Q: What does DSH give for C₆H₅FN₂ (P1̄, No. 2)?
A: The calculated band gap is 6.31 eV.

Q: What does optB88-vdW give for C₆H₈N₂ (P2₁/c, No. 14) (at a pressure of 6 GPa)?
A: The calculated band gap is 2.10 eV.